With PET-OMAD-S (machine-learned potential), we obtain for a (111)-oriented surface of antifluorite dilithium selenide (t_film = 17.4 Å) a surface energy σ of 0.33 J m-2. With DFT-PBE, we obtain for Ga_Zr in HfZrO4 (hafnium zirconate) (Cmmm) (12.5% Ga substitution) a length of lattice vector a of 6.891 Å, a lattice parameter b of 6.896 Å, a unit-cell parameter c of 3.239 Å, an average bond length at the dopant site (6 nearest neighbors) of 2.055 Å and a per-atom volume change ΔV/V0 of -0.908 %. Calculations on WMo2 (Cmmm) with PET-OMAD-S (machine-learned potential) yield a ΔEf of 0.00 eV atom⁻¹. Calculations on Cr_Ni in RbNiCl3 (rubidium nickel trichloride) (P63/mmc) (substituted fraction x = 1/6) with DFT-PBEsol (remark: doubtful) yield a max. atomic spin moment ms of 2.759 μB. With MS2, we obtain for neutral V_Au (2-fold site) in mixed-valence perovskite CsAuBr3 (pure-element reservoirs, 30-atom supercell) (remark: doubtful: it includes the strain energy of another functional's geometry) an energy of formation of 1.08 eV. With vdW-DF-C09, we obtain for Ni2MnGa (I4/mmm) a N(E) within ~0.2 eV of EF of 0.470 states/eV per atom, a ⟨vF⟩ of 4.254 10⁵ m/s, a spin polarization near the Fermi level of 3.81 % and a max. atomic spin moment ms of 3.076 μB. As measured, Ni2MnGa (tetragonal martensite) has an ordered moment of 2.83 μB (for Mn, extrapolated to 0 K by fit, polarised neutron scattering). With LAK, we obtain for the (101) surface of rutile MgF2 (P42/mnm) (10.3 Å film) a VBM depth below vacuum of 8.88 eV. With DFT-PBEsol, we obtain for Zn3PbSn2As2P4 (I212121) (remark: doubtful: it includes the strain energy of another functional's geometry) a ΔEf of -0.07 eV atom⁻¹. Calculations on Fe_W (site 1 of 4) in Se1 Te7 W4 (Pm) (substituted fraction x = 1/8) with optB88-vdW (remark: doubtful: it includes the strain energy of another functional's geometry) yield a substitution energy of 1.10 eV. With DFT-PBE, we obtain for Si_Ga (6-fold site) in α-Ga4GeO8 (substituted fraction x = 1/8) a substitution energy of -0.38 eV. With AM05, we obtain for neutral V_Ni in Ni1 Pt1 Si2 (Pmc21) (supercell of 32 atoms) a N(E) within ~0.4 eV of EF of 0.268 states/eV per atom. With DFT (LDA), we obtain for As1 Mn1 O3 (R3m) a net magnetization of 0.80 μB per atom.